Simulation summary

[DFT-PBEsol] cubic perovskite SrFeO₃ in Pm3̄m, Al-on-Fe substitution, 1 in 8 (remark: doubtful): DOS spin polarization near EF = -37.52 %
[DFT (LDA)] SrPdMnGe2 in I-4m2, neutral Mn-on-Pd antisite, 25-atom cell (remark: doubtful: the run may have ended in a false, metastable or unconverged electronic or spin state): DOS spin polarization near EF = -5.44 %, net spin magnetisation per cell = 18.16 μ_B
[DFT-PBEsol] YbCr2Si2 in I4/mmm: DOS spin polarization near EF = 22.17 %, largest single-site spin moment (m_max) = 0.184 μ_B
[DFT-r2SCAN] L12 CrPt₃ (111) surface in Pm3̄m, 8.9 Å film: DOS spin polarization near EF = 38.60 %, largest single-site spin moment (m_max) = 3.627 μ_B
[DFT-PBEsol] Co₄Ga₃Ge in P4/mmm, Ir-on-Co substitution (8-fold site), 1 in 16 (remark: doubtful: the average over energy may be far from the value at the Fermi level itself, and can even change the other way): DOS spin polarization near EF = 11.24 %
[DFT-r2SCAN] Pt3PdNi4 in P4mm, (110) surface, 5.7 Å film: DOS spin polarization near EF = -61.67 %, largest single-site spin moment (m_max) = 1.143 μ_B
[DFT-PBEsol] Fe₂Pt (001) surface in I4₁/amd, 16.9 Å film (remark: doubtful): DOS spin polarization near EF = -49.20 %
[DFT (LDA)] USn3 in Pm-3m, (111) surface, 5.2 Å film (remark: not the ground state): DOS spin polarization near EF = 68.80 %
[DFT-r2SCAN] MnCoPtAl (110) surface in F4̄3m, 4.2 Å film (remark: doubtful): DOS spin polarization near EF = -16.80 %
[DFT-r2SCAN] YV₂Al₄ in I4/mmm, neutral vanadium vacancy, 28-atom cell (remark: doubtful): DOS spin polarization near EF = -9.34 %, net spin magnetisation per cell = 4.326 μ_B, largest single-site spin moment (m_max) = 2.115 μ_B
[DFT-PBEsol] ErIr₂Si₂ in I4/mmm, neutral Er vacancy, 25-atom cell: DOS spin polarization near EF = -65.96 %, net spin magnetisation per cell = 10.11 μ_B, largest single-site spin moment (m_max) = 2.562 μ_B
[DFT (LDA)] FeTaTe3 in P21/m, sheet, 2 layers (remark: doubtful): DOS spin polarization near EF = 16.72 %
[DFT-r2SCAN] ScCr₆Ge₆ (101̄1) surface in P6/mmm, 7.6 Å film (remark: doubtful): DOS spin polarization near EF = -8.38 %, largest single-site spin moment (m_max) = 3.072 μ_B
[DFT-r2SCAN] Ta₂VSi₂ in P4/mbm, Cr-on-vanadium substitution, 1 in 6 (remark: doubtful): DOS spin polarization near EF = 21.38 %, largest single-site spin moment (m_max) = 2.869 μ_B
[DFT-HSE06] MnPt₂Ni₉, (0001) surface slab, about 12 Å thick ({111} on the underlying cubic axes), with Pd for the outermost Ni: DOS spin polarization near EF = -5.34 %, largest single-site spin moment (m_max) = 4.187 μ_B
[DFT-HSE06] trigonal GdH₃, neutral H vacancy (12-fold site), 24-atom cell (remark: doubtful): DOS spin polarization near EF = 84.41 %
[DFT-r2SCAN] Ti6SnSb2, (10-10) film, about 12 Å thick (on the ordered crystal's own axes), with Zr for the outermost Ti: DOS spin polarization near EF = -5.92 %, largest single-site spin moment (m_max) = 1.015 μ_B
[HISS] SrLa₂Ni₉ in R3̄m, neutral Ni vacancy (site 2 of 3), 36-atom cell: DOS spin polarization near EF = -4.31 %, largest single-site spin moment (m_max) = 0.993 μ_B
[DFT-r2SCAN] Tl₂VF₆ in Fm3̄m, neutral Tl-on-vanadium antisite, 36-atom cell: DOS spin polarization near EF = 99.93 %, net spin magnetisation per cell = 2 μ_B, largest single-site spin moment (m_max) = 0.584 μ_B
[DFT-r2SCAN] Ru₅Ni₃ in P3m1, Cu-on-Ru substitution (site 2 of 5), 5% Cu: DOS spin polarization near EF = -18.21 %, largest single-site spin moment (m_max) = 0.576 μ_B
[MS-PBEl] CeAl₂Ge₂ (112̄0) surface in P3̄m1, 8.5 Å film (remark: doubtful): DOS spin polarization near EF = 47.30 %
[DFT-r2SCAN] Zr₂TiZn₃, (101) surface slab, about 12 Å thick ({310} on the underlying cubic axes), with Mg for the outermost Zn: DOS spin polarization near EF = 12.52 %, largest single-site spin moment (m_max) = 1.032 μ_B
[DFT-r2SCAN] Ti₂RhNiSb₂ in R3m, P-on-Sb substitution (next to 3 Ni, 1 Rh and 6 Ti), 1 in 8: DOS spin polarization near EF = 31.59 %, net spin magnetisation per cell = 3.289 μ_B, largest single-site spin moment (m_max) = 1.279 μ_B
[DFT-PBEsol] MnRu₄FeGa₂ in P4/mmm (remark: doubtful: the average over energy may be far from the value at the Fermi level itself, and can even change the other way): DOS spin polarization near EF = 43.66 %
[HSE12s] Ru₂CoAl₃ in I4/mmm, Fe-on-Co substitution, 25% Fe: DOS spin polarization near EF = -11.83 %, net spin magnetisation per cell = 6.821 μ_B, largest single-site spin moment (m_max) = 3.374 μ_B
[DFT-r2SCAN] MnFe₂Al in Fm3̄m, Zn-on-Mn substitution, 1 in 8 (remark: not the ground state; doubtful: two programs disagree under PBEsol): DOS spin polarization near EF = -49.90 %, net spin magnetisation per cell = 59.24 μ_B
[DFT-r2SCAN] Ni₅Cu₇ in P3m1 (remark: doubtful): DOS spin polarization near EF = -51.37 %
[DFT-PBEsol] TaFePt2 in I4/mmm, (100) surface, 3.8 Å film (remark: doubtful): DOS spin polarization near EF = 10.04 %
[DFT-PBEsol] Hf₃FeRh₂ (110) surface in P4/mmm, 8.8 Å film: DOS spin polarization near EF = 1.34 %
[DFT-HSE06] TaCrAlC (101̄0) surface in P6₃mc, 5.1 Å film (remark: doubtful): DOS spin polarization near EF = -12.68 %
[DFT-r2SCAN] VPt₃S₈ in P3̄m1, Nb-on-Pt substitution (site 1 of 2), 1 in 9 (remark: doubtful: the run may have ended in a false, metastable or unconverged electronic or spin state): DOS spin polarization near EF = 29.32 %, net spin magnetisation per cell = 2.431 μ_B
[DFT-PBEsol] Ce2NiGa10 in I4/mmm (remark: doubtful): DOS spin polarization near EF = 47.43 %